Computed values

When tetragonal Cr₂TaW₂ [#139] is calculated with MACE-MPA-0 (machine-learned potential), the frequency of the lowest Γ-point optical mode (negative values denote imaginary frequencies) is 89.65 1/cm.